Calculated properties

* AlZn2Rh4Ti (P4/mmm, #123): r²SCAN V/N 13.5 A^3/atom
* Mg4BrClI6 (Cm, #8): LDA V/N 30.4 A^3/atom
* antiperovskite PtCr3N: MACE-MPA-0 (machine-learned potential) (remark: not the ground state) V/N 11.2 A^3/atom
* LuSb2O4Cl (P4/mmm), +2.4% biaxial strain in the (100) plane: r2SCAN+D3(BJ) V/N 15.5 A^3/atom
* HgIn4SeTe2 (P2/m, #10), at a pressure of 1 GPa: r²SCAN V/N 27.7 A^3/atom
* Ge6SSeTe4 (P3m1, #156): r2SCAN+rVV10 V/N 25.2 A^3/atom
* AlAgPdHf (F-43m, #216), at a pressure of 20 GPa: SevenNet-0 (machine-learned potential) V/N 15.6 A^3/atom
* InGa5Sb3As3 (P3m1): optB88-vdW V/N 28.4 A^3/atom
* Mo2W2S7Se (P3m1, #156): GFN1-xTB (tight binding) (remark: doubtful: it relaxed to a cell whose proportions differ from the given one's by over 8%) V/N 17.5 A^3/atom
* AgMnAlTe3 (P1): GGA-PBEsol V/N 29.6 A^3/atom
* Bi4Sb2S3 (P-3m1), +0.75% biaxial strain in the (0001) plane: HSE06+D3 V/N 28.7 A^3/atom
* lead disulfide (Pnnm, #58): HISS V/N 27.9 A^3/atom